Calculations on an O atom (bonded to 1 In and 2 Ga; 2.94 Å from the defect) at interstitial H (charge -1; as a hydroxyl; nearest metals Ga at 2.4 Å, Zn at 2.5 Å, Ga at 2.6 Å, Zn at 2.6 Å and Zn at 3.0 Å) in low-density amorphous structure of InGaZnO4 at 5.24 grams per cubic centimetre with LAK on r2SCAN geometries (remark: such values missed their lab check; a learned potential made the glass; metals trap two of the electrons, and in HSE06 such forms are almost never as stable as charge +1; includes a lasting rearrangement of the glass) yield a ¹⁷O quadrupolar coupling constant C_Q of 4.42 MHz.
With LAK on r2SCAN geometries, we obtain for an O atom (bonded to 4 In at 2.11 to 2.28 Å) in amorphous mixed oxide of indium, gallium and zinc in the atomic proportions 3:1:2 (pristine structure from quench run 5) (remark: such values missed their lab check; a learned potential made the glass) a ¹⁷O quadrupolar coupling constant C_Q of 0.62 MHz.